hydroxylated (101) face of α-cristobalite SiO₂ with 4.9 OH nm⁻² present as single silanols, band of the bend of OH bonded to Ga and Si (one mode per cell) at the reacting site after the step O-SiMe3* + GaMe3 → O-GaMe2* + SiMe4 (earlier: SiMe3(NMe2) binds at O-H and loses NMe2 as HNMe2), slab model with a cell area of 1.6 nm² by rev-vdW-DF2 (remark: such values missed their lab check in r2SCAN+rVV10; the product may have lower forms) -> ω_harm 1072 cm⁻¹